{"compound": "cubic CuNi₄Mg", "space_group": "F4̄3m", "system": "neutral Mg-site vacancy (VMg), Mg-rich chemical potentials", "method": "DFT-r2SCAN", "remark": "ends as another defect, in which one Ni atom has moved into the empty site", "change of net moment [μB]": 2.4}
{"compound": "rhombohedral tin(IV) selenide", "space_group": "R3̄m", "method": "r2SCAN + SOC", "remark": "The undoped crystal's own electrons and holes change the coefficient by 10 μV/K or more up to 10¹⁹ per cm³ at 600 K and up to 10²⁰ at 900 K, and the second set's often at heavier doping and lower temperature too. Those values, of which some even have their sign reversed, hang on the gap, and on giving electrons and holes the same relaxation time. r2SCAN usually makes a gap too narrow. HSE06 gives these bands a gap of 0.95 eV", "undoped Seebeck coefficient (c, 300 K) [μV/K]": 8}
{"compound": "monoclinic ZnCu₂SiTe₃S", "space_group": "Cm", "method": "DFT-r2SCAN", "rms displacement at 298 K (Cu, a) [Å]": 0.124, "rms displacement at 298 K (Cu, b) [Å]": 0.123, "rms displacement at 298 K (Cu, c) [Å]": 0.122, "rms displacement at 298 K (Zn, a) [Å]": 0.121, "rms displacement at 298 K (Zn, b) [Å]": 0.112, "rms displacement at 298 K (Zn, c) [Å]": 0.119}
{"compound": "monoclinic copper(II) hydrogen selenite", "space_group": "P2₁/c", "system": "at a temperature of 300 K", "method": "r2SCAN+rVV10", "lattice thermal conductivity within one 100 nm grain (b) [W/(m K)]": 2.5}
{"compound": "triclinic IrAg₂NaBr₈", "space_group": "P1̄", "method": "r2SCAN+rVV10", "field gradient Vzz (Ir) [×10²¹ V/m²]": -10.4, "field gradient's asymmetry (Ir)": 0.31, "quadrupole coupling size (Ir) [MHz]": 205, "highest NQR line (Ir) [MHz]": 104}
{"compound": "tetragonal Al₂MgGeN₄", "space_group": "I4̄2m", "method": "DFT-r2SCAN", "remark": "signs depend on the cell's orientation", "electrons' part of the Pockels coefficient (r63) [pm/V]": 0.37, "electrons' part of the Pockels coefficient (r41) [pm/V]": 0.35}
{"compound": "monoclinic AuPdCa₃", "space_group": "P2₁/c", "method": "DFT-r2SCAN", "field gradient Vzz (Au) [×10²¹ V/m²]": -11.0, "field gradient's asymmetry (Au)": 0.30}
{"compound": "InAlP (In fraction 0.4375)/AlPSb (Sb fraction 0.3125) interface grown on In₀.₅₆₂₅Al₀.₄₃₇₅P(001)", "method": "HSE06 + SOC", "remark": "the electron barrier from the first layer into the second and hole barrier from the first layer into the second missed their lab checks", "electron barrier from the first layer into the second [eV]": -0.100}
{"compound": "monoclinic MnCsTe₂", "space_group": "C2/m", "method": "DFT-r2SCAN", "Curie Weiss temperature [K]": -342}
{"compound": "polar orthorhombic hafnia", "space_group": "Pca2₁", "system": "B at the Hf position (BHf), growth conditions most conducive to defect formation", "method": "r2SCAN with HSE06 band edges", "formation energy with Fermi level at valence band top (charge +3) [eV]": 0.76, "formation energy with Fermi level at valence band top (charge +2) [eV]": 1.31, "formation energy with Fermi level at valence band top (charge +1) [eV]": 2.03, "formation energy with Fermi level at valence band top (charge 0) [eV]": 3.10, "formation energy with Fermi level at valence band top (charge -1) [eV]": 4.30}
{"compound": "triclinic Pb₂HgO₆S", "space_group": "P1̄", "method": "r2SCAN+rVV10", "field gradient Vzz (Hg) [×10²¹ V/m²]": -65.1, "field gradient's asymmetry (Hg)": 0.09, "quadrupole coupling size (Hg) [MHz]": 609, "highest NQR line (Hg) [MHz]": 305}
{"compound": "triclinic RbSb₂Se₄", "space_group": "P1̄", "method": "HSE06 + SOC", "undoped Seebeck coefficient with scattering by density of states (900 K) [μV/K]": -20}